First-principles data

- 2H-WSe2 (P63/mmc), Sc on W's site: r2SCAN+rVV10 with HSE06 band edges (remark: a charge may not be stable; this method missed its lab check) minimum stable charge q_min -3 e
- ferroelectric orthorhombic hafnium dioxide, interstitial gold: r2SCAN with HSE06 band edges (remark: a lower state may be missing; the carriers may be the host's own; a further charge may be stable) minimum stable charge q_min -1 e
- tungstenite (tungsten(IV) sulfide) (P6_3/mmc, no. 194), yttrium on the tungsten site: DD-RSH-CAM (remark: a charge may not be stable; this method missed its lab check) minimum stable charge q_min -3 e
- ferroelectric LiNbO3 (R3c), interstitial Mg: r2SCAN with HSE06 band edges (remark: a lower state may be missing; a further charge may be stable) minimum stable charge q_min 0.00 e
- B-tantalum(V) oxide, interstitial arsenic: DFT-HSE06 (remark: a lower state may be missing; a charge may not be stable; a further charge may be stable; this method missed its lab check) minimum stable charge q_min -1 e
- 3C-carborundum (F-43m, no. 216), interstitial molybdenum: r2SCAN with HSE06 band edges (remark: a lower state may be missing; a further charge may be stable) minimum stable charge q_min 0.00 e
- disilicon dinitride oxide (Si2ON2) (Cmc2_1, no. 36), ruthenium on the silicon site: DFT-HSE06 (remark: a further charge may be stable; the carriers may be the host's own; a charge may not be stable) minimum stable charge q_min -4 e
- diamond-cubic Ge (Fd-3m), interstitial B: r2SCAN with HSE06 band edges (remark: a lower state may be missing; this method missed its lab check) minimum stable charge q_min -1 e
- quartz (silicon(IV) oxide) (P3_221, no. 154), iridium on the silicon site: DFT-HSE06 (remark: a further charge may be stable) minimum stable charge q_min -4 e
- hafnium zirconate (HfZrO4) (P2_1, no. 4), titanium on the hafnium site, alloy with an ordered atomic arrangement: r2SCAN with HSE06 band edges (remark: this method missed its lab check) minimum stable charge q_min -2 e
- Ge1 Si3 (P-4m2, no. 115), strontium on the germanium site, alloy with an ordered atomic arrangement: r2SCAN with HSE06 band edges (remark: a charge may not be stable; a further charge may be stable; this method missed its lab check) minimum stable charge q_min -2 e
- h-boron nitride (P6_3/mmc, no. 194), ruthenium on the boron site: DD-RSH-CAM minimum stable charge q_min -3 e
- gallium monophosphide (GaP), interstitial aluminum: DFT-HSE06 (remark: a lower state may be missing; a charge may not be stable; a further charge may be stable; this method missed its lab check) minimum stable charge q_min -1 e
- cubic SrTiO3 (Pm-3m), Mg on Sr's site: DFT-HSE06 minimum stable charge q_min 0.00 e
- IGZO (ZnInGaO4) (R3m, no. 160), barium on the gallium site: DD-RSH-CAM (remark: a lower state may be missing; a further charge may be stable; this method missed its lab check) minimum stable charge q_min -1 e
- CuAu-ordered GaAlAs2, tin on the gallium site, alloy with an ordered atomic arrangement: DD-RSH-CAM (remark: a lower state may be missing; a charge may not be stable; a further charge may be stable; this method missed its lab check) minimum stable charge q_min -1 e